Calculated properties

O hopping between interstitial positions in Nb2N (P-31m) (at the highest saddle for diffusion in three dimensions, O next to 4 Nb and 3 N) was studied in r²SCAN, where its partial charge on oxygen from Bader analysis equals -1.24 e and its oxygen atomic volume V from Bader partitioning equals 8.8 Å³. a single Bi adatom at a close-packed step of fcc Co(100) was studied in transition-state theory on r2SCAN+rVV10 with RPBE's prefactor (remark: this method missed its lab check on barriers), where its k_hop,down per path (T = 25 °C) equals 2.9 s⁻¹, its k_hop,down per path (T = 100 °C) equals 650 s⁻¹, its k_hop,down per path (T = 250 °C) equals 310000 s⁻¹ and its k_hop,down per path (T = 400 °C) equals 9.6e+06 s⁻¹. Within r²SCAN, substitutional W on the Co site at the coincidence-site interface of Si-terminated CoSi2(111) and elemental Ru(0001) (one solute atom per 0.86 nm², matched at 7:13 surface cells, rotated by 5.2°, Ru strained by 2% and 2%) (remark: not checked against measurements; an idealized interface, with no sites tried inside the Ru; the conductor would break within itself first) is found to have a free-surface segregation energy from its most stable form, off the lattice sites beside an empty Co site, in bulk CoSi2 (negative if bound) (solute on the Ru fracture surface) of 0.17 eV. Within LAK on r2SCAN geometries, an O atom (bonded to 1 In and 3 Ga; 2.57 Å from the defect) at interstitial H (charge -1; as a hydroxyl; nearest metals Ga at 2.3 Å, Ga at 2.4 Å, Ga at 2.6 Å, Ga at 2.7 Å and Ga at 2.8 Å) in amorphous multicomponent oxide with In, Ga and Zn cations in a mole ratio of 1:4:1 (remark: such values missed their lab check; a learned potential made the glass; metals trap two of the electrons, and in HSE06 such forms are almost never as stable as charge +1; includes a lasting rearrangement of the glass) is found to have an oxygen-17 quadrupolar coupling C_Q of -3.49 MHz. Within rev-vdW-DF2, Pt(MeCp)Me3 adsorbed on θ-TaN(0001), with a full layer of NH in the places of the next N (coverage 1.12 per nm², intact) (remark: not checked against measurements; an idealized termination) is found to have an energy of adsorption, negative when adsorption is favorable of -0.62 eV. Within DD-RSH-CAM, substitutional Er on the Zn site in ZnTe (remark: this method missed its lab check) is found to have a minimum stable charge state of -1 e. the reactant complex of the gas-phase protolysis RuCl4 + N2H4 → Ru(NH2NH)Cl3 + HCl (singlet) was studied in PBE0-D3(BJ)//ωB97X-D3(BJ) (remark: not checked against measurements; a ground state's spin is unsure), where its ΔH(298 K) relative to separated reactants equals -126.3 kJ mol⁻¹. A B–Ge defect pair (B_C–Ge_Si) in 4H-SiC (4H polytype, charge +1, spin 1, on the hexagonal site of Si and the quasi-cubic site of C, about C1 symmetry, nucleus: Ge with 3 C at 1.94 to 1.96 Å and 1 B at 2.04 Å, part of the defect, 2.04 Å from the atom with the most spin) was studied in r2SCAN on HSE06 geometries (remark: the ground state is unsure), where its net unpaired spin inside the atomic Voronoi polyhedron equals 0.072 electrons. the first intermediate in the aqueous cleavage of the B-O bond of B(OH)2-OSi(OH)3 (a cluster model of borosilicate glass) by HF (2 further explicit waters, etchant at 1 mol/L, associative path; at this point: adduct) was studied in ωB97M-V/SMD//B3LYP-D4, where its Wiberg bond order (WBO) of the boron–oxygen bond to the leaving group equals 0.77, its IAO net charge q(B) of the central atom equals 0.96 e, its IAO partial charge of the leaving oxygen atom equals -0.91 e and its Wiberg index of the B–F bond just formed equals 0.70. Within RPBE//rev-vdW-DF2, the splitting of surface-bound AlI3 into adsorbed AlI2 and one iodine adatom on the aluminum-terminated (110) face of Al3Ti precovered with 17.9 titanium atoms per square nanometer (1.4 nm² cell) (remark: the surface itself rearranges; the program warned about an electronic state; the saddle is mainly another motion than the bond's breaking; further bonds break past the saddle) is found to have a transition-state energy referenced to the vapour-phase reactant of -2.93 eV. Substitutional P on the O site in α-Ga2O3 (R-3c) (charge +5, P relaxed off the site, like an interstitial beside a vacancy, no free-carrier scattering, 1e20 defects/cm³) was studied in HSE06 (partly with r2SCAN force constants) + T-matrix and Boltzmann transport (remark: the same calculation in r2SCAN missed its lab check on dopants that give free carriers; the defect's scattering is probably a little low), where its 300 K lattice thermal conductivity k⊥c equals 8.75 W/(m·K) and its c-axis lattice thermal conductivity κL at 300 K equals 10.1 W/(m·K). One N2 molecule in As2Se3 with an amorphous structure (at one cell's lowest site, centred 2.8 Å from the nearest atom of the undisturbed glass, closest contact N to As 3.12 Å) was studied in r2SCAN+rVV10 (remark: not checked against measurements; a learned potential made the glass), where its insertion energy (from the gas phase, negative when bound) equals -0.10 eV and its zero-point energy (ZPE) contribution to the energy of solution equals 0.03 eV.